Calculated properties

formula	space group	case	theory	remark	result
reaction MoO2(acac)2* → MoO2(acac)* + acac* on Mo(110) precovered with 9.1 CO per nm²	-	1.75 nm² cell, acac: acetylacetonate	harmonic transition-state theory on optB88-vdW//rev-vdW-DF2	the same calculation in rev-vdW-DF2 missed its lab check on clean surfaces' barriers; DFT didn't follow the whole path; may be too fast, as any rise to the separated fragments isn't counted	log10 of the forward rate constant in s⁻¹ (200 °C) -1.5; log10 of the forward rate constant in s⁻¹ (300 °C) 1.1; log10 of the forward rate constant in s⁻¹ (400 °C) 3.0; log10 of the reaction probability per collision from the gas (300 °C, if the layer doesn't block it) 0.0
the reaction AlH(Cp)* → AlH* + (Cp)* on Al-terminated NiAl(100)	-	-	harmonic transition-state theory on r2SCAN+rVV10//rev-vdW-DF2	the same calculation in rev-vdW-DF2 missed its lab check on barriers; the barrier may be far too high, as the path may not begin at the reactant's lowest pose; no saddle, as the path falls straight to the products	log10 of the backward rate constant in s⁻¹ (300 °C, per site at unit coverages) 2.2
alpha-quartz silicon(IV) oxide	-	V<sub>Si</sub>-H<sub>i</sub> pair, net spin moment: 1 μB for charge -2, 0 μB for charge -3, metastable defect configuration for charge -3	DD-r2SCAN	one charge is never the lowest (negative U); an unsure charge correction	mass-weighted displacement ΔQ between the charge states (-2/-3) 13.61 amu^½ Å; largest displacement of an atom between the charge states (-2/-3) 1.22 Å
clean Ir(111)	-	band of the C-C stretch of CH3 bonded to C (2 modes per cell) at the reacting site after the step ZnEt* → Zn* + Et* (earlier: ZnEt2 dissociates at its bond to Et), simulation cell of 1.0 nm²	rev-vdW-DF2	not checked against measurements; the product may have lower forms	infrared intensity (per cell, field normal to the surface) 2.1 km/mol
amorphous gallium zinc oxide with an atomic Ga:Zn ratio of 2:1	-	Ga atom (with a share of the trapped electrons; neighbours O at 1.84, 1.85 and 1.95 Å; nearest metal Ga at 2.43 Å; 1.62 Å from the defect) at an O vacancy (charge 0; the missing O was bonded to 2 Ga and 2 Zn; nearest metals Ga at 1.6 Å, Ga at 1.8 Å, Zn at 2.5 Å, Zn at 2.6 Å and Zn at 2.8 Å)	LAK ΔSCF on r2SCAN geometries	not checked against measurements; a learned potential made the glass	core-level Ga 2p binding-energy shift (relative to its element's mean in the defect-free film) -0.69 eV
gaseous Pt(GeH2Cl)Cl(CO)2	-	-	ωB97X-D3(BJ)	-	dipole moment 3.96 D
the reaction 1/2 [Cu(Me-amd)]2(g) + Al(CH3)3(g) → Cu(s) + Al(Me-amd)(CH3)2(g) + CH3(g)	-	Me-amd: N,N'-dimethylacetamidinate	CCSD(T) with measured sublimation enthalpies	-	reaction enthalpy at 298 K 0.07 eV
HfZrO4	Pc	La on Zr's site next to Sr on Hf's site, polar orthorhombic phase, Hf and Zr in alternate (001) planes, charge -1, atom: Zr with 8 O at 1.99 to 2.56 Å, 3.8 Å from the defect	PBEsol ΔSCF on r2SCAN geometries	such values missed their lab check, which had only other elements	core-level Zr 3d binding-energy shift (relative to the perfect crystal) -0.33 eV
uptake of one C<sub>6</sub>H<sub>6</sub>O<sub>2</sub> by aqueous [VO<sub>2</sub>(OH)<sub>2</sub>]⁻ to form [VO(C<sub>6</sub>H<sub>4</sub>O<sub>2</sub>)(OH)<sub>2</sub>(H<sub>2</sub>O)]⁻	-	ligand, in any protonation state: catecholate	PBE0-D3(BJ)/SMD//B3LYP-D4 with no outer waters	not checked against measurements, and ωB97M-V/SMD's mean absolute error on binding constants is 9.3 log units	log10 of the equilibrium constant at 25 °C -3.3
perovskite-type BaTiO<sub>3</sub> in which zinc replaces 1 of the titanium atoms and lanthanum replaces 2 of the barium atoms in 8 formula units	-	minimum-energy configuration among those examined, no residual stress, sp. gr. Cm	DFT-PBEsol	not checked against measurements	lowest zone-center optical phonon (40-atom cell, no LO-TO splitting) 59 cm-1; highest zone-center optical phonon (40-atom cell, no LO-TO splitting) 783 cm-1
2H-MoSe2	P63/mmc	Pt on Mo's site	DD-RSH-CAM	spin-orbit coupling matters here, and is left out; less sure for a partly filled d or f shell	transition level above valence band (+1/0) 0.15 eV; transition level below conduction band (+1/0) 1.24 eV; transition level above valence band (0/-1) 0.67 eV; transition level below conduction band (0/-1) 0.71 eV
amorphous mixed oxide of indium, gallium and zinc in the atomic proportions 1:2:1	-	In atom (bonded to 5 O; 2.95 Å from the defect) at interstitial H (charge +1; as a hydroxyl; nearest metals Ga at 2.3 Å, Ga at 2.4 Å, In at 2.8 Å, Ga at 2.9 Å and In at 3.0 Å)	HSE06 on r2SCAN geometries	such values missed their lab check, which had only other elements; a learned potential made the glass; includes a lasting rearrangement of the glass	quadrupole coupling C_Q of ¹¹⁵In -262 MHz
O-vacancy center plus extra H in the near-interface region of the SiO<sub>2</sub>/Si(001) structure	-	0.3 angstroms inside the silicon from interface 1	DFT-HSE06	one site in one model; not checked against measurements	passivation reaction energy (negative if exothermic) exchanging atoms with H2 molecules (Fermi level at mid-gap of Si) 0.93 eV
wurtzite AlN	P63mc	Sc on Al's site next to a vacancy of Al, charge -1, spin 1, about Cs symmetry, nucleus: N with 4 Al at 1.88 to 1.90 Å, 2.9 Å from the atom with the most spin, mean of 2 alike	DD-PBE0 on HSE06 geometries	-	isotropic ¹⁴N hyperfine coupling a 1.80 MHz; axial ¹⁴N hyperfine coupling b (A∥ = a + 2b) 1.04 MHz; quadrupole coupling eQVzz/h of ¹⁴N -0.04 MHz; net spin on the atom (in its Voronoi cell) 0.034 electrons
monoclinic tungstia (WO<sub>3</sub>)	P2<sub>1</sub>/c, #14	N<sub>i</sub>	DFT-r2SCAN	the spin is unsure; a lower state may be missing	unpaired electrons (charge +5) 0.0
Zn at the Σ9 (221)[1-10] symmetric tilt grain boundary in fcc Rh	-	sitting substitutionally on Rh positions, solute excess counted as 1.15 solute atoms per nm²	LAK + Landauer transport	the same calculation in r2SCAN missed its lab check on pure metals' clean boundaries; may not be converged	specific resistance added to the clean boundary's 0.048 fΩ m²; specific resistance 0.444 fΩ m²; mean electron reflection probability 50.2 %; Landauer conductance per area 1.131 ×10¹⁵ S/m²
HfO2	Pca21	Lu on Hf's site, charge 0, spin 1/2, about C1 symmetry, nucleus: O with 3 Hf at 2.12 to 2.24 Å and 1 O at 2.34 Å, with the most spin	r2SCAN on HSE06 geometries	a lower, rearranged state exists; the defect's images may have set the spin's place; the electron may be partly the host's own; in a test radical the isotropic part was over 25% off the all-electron value	isotropic ¹⁷O hyperfine coupling a -71.4 MHz; axial ¹⁷O hyperfine coupling b (A∥ = a + 2b) -73.7 MHz
bixbyite diindium trioxide	Ia-3, #206	Ag<sub>In</sub>, In sublattice position coordinated by 6 O atoms, mean separation 2.18 Å, total spin magnetization 1 μB (charge state +1), 0 μB (charge state 0), metastable state of the 0 defect	r2SCAN + one-dimensional multiphonon theory with HSE06 coupling	a lower electronic state was found; the host also self-traps holes; from an extrapolated curve; such values missed their lab check badly, and real capture can be far faster	direct multiphonon capture cross-section at 300 K (hole capture at charge 0) 4.2e-15 cm²
ZnO in the layered hexagonal phase constrained to stay flat, with S replacing 2.08% of the anions	-	Zn<sub>48</sub>O<sub>47</sub>S supercell, zero stress	HSE06 on r2SCAN+rVV10 geometries	this method missed its lab check	calculated band gap (counting any defect levels) 2.4 eV
amorphous In-Ga oxide (In:Ga = 1:1)	-	O atom (bonded to 1 In and 2 Ga; 2.67 Å from the defect) at an O vacancy with one H 2.1 Å away (charge -1; as H on metal; the missing O was bonded to 2 In and 1 Ga; the metals nearest to the vacant site are Ga at 1.6 Å, In at 2.0 Å, In at 2.2 Å, In at 3.7 Å and Ga at 3.7 Å)	HSE06 on r2SCAN geometries	such values missed their lab check; a learned potential made the glass; it may ionize in a larger cell; metals trap two of the electrons, and in HSE06 such forms are almost never as stable as charge +1	quadrupole coupling C_Q of ¹⁷O 4.96 MHz
H diffusion along the (11-21)[1-100] symmetric tilt grain boundary in hcp Ti	-	-	RPBE	the same calculation in r2SCAN missed its lab check	migration barrier of the interstitial H (along [1-100]) 0.31 eV; migration barrier of the interstitial H (along [11-2-6]) 0.31 eV
(2×2) adatom and rest-atom reconstruction of bare Si(111)	-	C atom (bonded to H and 2 C; C-C 1.34 to 1.48 Å; one of 2 alike) of intact adsorbed aniline, coverage 0.65 × 10¹⁴ cm⁻²	HSE06 ΔSCF on r2SCAN+rVV10 geometries	the real surface's full reconstruction is left out; less sure, as electrons probably drifted into a level that the hole pulls down	core-level C 1s binding energy (from the vacuum level of the adsorbate-free surface, calibrated to one measured line) 288.86 eV
gaseous TeO(OH)	-	name: hydroxooxotellurium	binary-encounter-Bethe (BEB) theory on G0W0 levels//ωB97X-D3(BJ)	not checked against measurements	electron energy at the peak of the ionization cross section 78 eV
orthorhombic diantimony triselenide	-	Gd<sub>Sb</sub>, 4c site, 6-fold coordinated by selenium, average site–Se distance 2.95 Å	DD-RSH-CAM	a charge may not be stable; the carriers may be the host's own	lowest stable charge -2 e
gas-phase abstraction Sc(Me-amd)3 + H → Sc(CH3NC(CH3)NCH2)(Me-amd)2 + H2	-	Me-amd: N,N'-dimethylacetamidinate	PBE0-D3(BJ)//ωB97X-D3(BJ)	the same calculation in ωB97M-V missed its lab check on transition metals' reaction enthalpies	reaction enthalpy at 298 K -74.7 kJ/mol
alpha-gallium mononitride	-	Li<sub>Ga</sub>-Mn<sub>Ga</sub> pair, charge -2, spin 2, about Cs symmetry, nucleus: Ga with 4 N at 1.89 to 1.97 Å, 3.13 Å from the atom with the most spin, mean of 2 alike	PBEsol on HSE06 geometries	the isotropic part lacks core polarization	isotropic ⁶⁹Ga hyperfine coupling a 14.6 MHz; axial ⁶⁹Ga hyperfine coupling b (A∥ = a + 2b) 0.86 MHz
reaction Mo(N(CH3)2)* + H* → Mo* + HN(CH3)2* on Mo/Si-terminated tetragonal MoSi2(110)	-	-	harmonic transition-state theory on rev-vdW-DF2	this method missed its lab check on barriers; the saddle is only one stage's, and another may be higher; DFT didn't follow the whole path	log10 of the forward rate constant in s⁻¹ (200 °C, per site at unit coverages) 1.2; log10 of the forward rate constant in s⁻¹ (300 °C, per site at unit coverages) 3.1; log10 of the forward rate constant in s⁻¹ (400 °C, per site at unit coverages) 4.5; log10 of the backward rate constant in s⁻¹ (300 °C, per site at unit coverages) 8.5
C	Fd-3m	Ge on C's site next to interstitial H, net spin 1 μB at charge 0 and 0 μB at charge -1, in a metastable form at charge 0	r2SCAN + one-dimensional multiphonon theory with HSE06 coupling	the pair isn't bound at some charges; other routes probably dominate; such values missed their lab check badly, and real capture can be far faster	direct multiphonon capture cross-section at 300 K (electron capture at charge 0) 4.2e-21 cm²
zinc-blende GeSi	F-43m	Fe on Si's site, ordered model, charge -2, 4 unpaired electrons, no free-carrier scattering, 1e20 defects/cm³, 300 K, relaxation-time approximation	r2SCAN + T-matrix and Boltzmann transport	this method missed its lab check on dopants that give free carriers; leaves out scattering by the defect's spin or reorientation; the real, disordered material conducts heat much less well	phonon frequency (below which 50% of the heat is carried) 1.4 THz; phonon mean free path (below which 50% of the heat is carried) 690 nm
the reaction Mo((CH3)3CN)2(N(CH3)2)* → Mo((CH3)3CN)(N(CH3)2)* + (CH3)3CN* on Si-terminated Mo5Si3(110)	-	-	harmonic transition-state theory on optB88-vdW//rev-vdW-DF2	the same calculation in rev-vdW-DF2 missed its lab check on barriers	log10 of the forward rate constant in s⁻¹ (200 °C) 11.4; log10 of the forward rate constant in s⁻¹ (300 °C) 11.7; log10 of the forward rate constant in s⁻¹ (400 °C) 11.9
near-interface V_O in a ZrO<sub>2</sub>/SiO<sub>2</sub>/Si(001) heterostructure	-	located 0.1 Å into the amorphous ZrO<sub>2</sub> film from interface 3, the second SiO<sub>2</sub>/ZrO<sub>2</sub> interface, bonded to 1 Si atoms and 2 Zr atoms	HISS	one site in one model; a lower structure may be missing; the same calculation in HSE06 missed its lab check	effective correlation energy U (charge +1) -1.81 eV
4H-carborundum	-	B<sub>Si</sub>-Mg<sub>Si</sub> pair, minimum-energy configuration at every charge state	DFT-HSE06	the spin is unsure; not checked against measurements	relaxation volume (charge 0) 0.8 Å³; slope of the formation energy with tensile biaxial strain in the (001) plane (charge 0) -29 meV/%; slope of the formation energy with tensile strain under uniaxial stress along [100] (charge 0, minimum over orientations) -26 meV/%; slope of the formation energy with tensile strain under uniaxial stress along [100] (charge 0, maximum over orientations) 9 meV/%